Calculated properties

Ge₂SnSiO₈ (No. 47)
functional: DFT-PBE
remark: doubtful: it includes the strain energy of another functional's geometry
energy of mixing from GeSiO4 and GeSnO4 in the Pmmm structure: 28.36 meV/atom